Formula, Case, Functional, Remark, Result
amorphous In-Zn oxide (In:Zn = 2:1), "O atom (bonded to 4 In and 1 Zn; 2.33 Å from the defect) at an O vacancy holding one H (charge -1; as H on metal; the missing O was bonded to 3 In; nearest metals In at 1.7 Å, In at 2.3 Å, In at 2.5 Å, In at 3.0 Å and In at 3.0 Å)", DFT (r2SCAN), "such values missed their lab check; a learned potential made the glass; the structure isn't a minimum in HSE06; it may ionize in a larger cell; metals trap two of the electrons, and in HSE06 such forms are almost never as stable as charge +1", C_Q (e²qQ/h) of ¹⁷O -2.01 MHz; η_Q 0.60
amorphous-Al2O3/bixbyite-In2O3(001) stack, O atom (bonded to 4 Al at 1.86 to 1.95 Å; 5.0 Å from the defect's centre; 5.2 Å into the amorphous Al2O3 from the interface) at an O vacancy (charge +2; 1.9 Å into the amorphous Al2O3 from the interface) in a stack, PBEsol ΔSCF on HSE06 geometries, atoms' shifts narrowly missed their lab check; one small model of the interface; includes a wider rearrangement of the stack; includes this model's interface dipole, core-level O 1s binding-energy shift (relative to the mean line inside the bixbyite In2O3 without the defect) 2.12 eV; initial-state part of the O 1s shift (relative to the mean line inside the bixbyite In2O3 without the defect) 0.72 eV; final-state (screening) part of the O 1s shift (relative to the mean line inside the bixbyite In2O3 without the defect) 1.40 eV
amorphous In-Ga-Zn oxide (In:Ga:Zn = 2:1:3), "Zn atom (bonded to 5 O at 1.91 to 2.39 Å), defect-free, quenched sample 7", HSE06 on r2SCAN geometries, such values missed their lab check; a learned potential made the glass, C_Q (e²qQ/h) of ⁶⁷Zn -20.4 MHz
amorphous oxide with a metal composition of In:Ga:Zn = 2:3:1, "O atom (bonded to 2 In and 2 Ga; 2.97 Å from the defect) at interstitial H (charge +1; as a hydroxyl; nearest metals Ga at 2.4 Å, Ga at 2.5 Å, Ga at 3.2 Å, Ga at 3.2 Å and In at 3.5 Å)", DFT (r2SCAN), such values missed their lab check; a learned potential made the glass; includes a lasting rearrangement of the glass, C_Q (e²qQ/h) of ¹⁷O -3.43 MHz; η_Q 0.80